DFT results

PF adsorbed on Si-terminated MnP-type RhSi(011) (axes b < a < c)
functional: rev-vdW-DF2
shortest P–Si bond length between adsorbate and surface: 2.38 angstrom
shortest P–Rh bond length between adsorbate and surface: 2.38 angstrom
fluorine–phosphorus bond length in the adsorbate: 1.63 angstrom

P2 adsorbed on Si-terminated tetragonal MoSi2(112)
functional: rev-vdW-DF2
remark: the surface itself rearranges
shortest P–Si bond length between adsorbate and surface: 2.23 angstrom
shortest P–Mo bond length between adsorbate and surface: 2.60 angstrom
intramolecular P–P bond length of the adsorbed species: 2.23 angstrom